Calculated properties

Q: What does rev-vdW-DF2 on r2SCAN+rVV10 geometries give for the reaction Si-OH + CH3OH → Si-OCH3 + H2O of one molecule with one Si-OH bond in SiO2 (amorphous, Si:OH = 6:1, model formula Si36O75H6) (at a 1.61 Å scissile bond chosen as representative, where the attacked silicon has 4 O ligands and the leaving oxygen binds 1 H and 1 Si at 127° to the bond) (remark: the same calculation in r2SCAN+rVV10 missed its lab check on reaction energies; the glass is a bond-switching model)?
A: The net reaction energy (zero at infinitely separated molecule and glass, byproduct evolved as free gas, exothermic negative) is 0.20 eV.

Q: What does r2SCAN give for C_O in HZO (HfZrO4) in Pc (on the O sublattice with 2 Hf and 2 Zr neighbours, average bond length 2.19 Å, total magnetization 0 μB for q = +4 and 1 μB for q = +3, in a metastable structure at q = +4) (remark: it has rearranged away from the named sites; this method missed its lab check)?
A: The (4+/3+) level relative to the valence band maximum is 1.63 eV and the (4+/3+) level's depth below the conduction band minimum is 2.83 eV.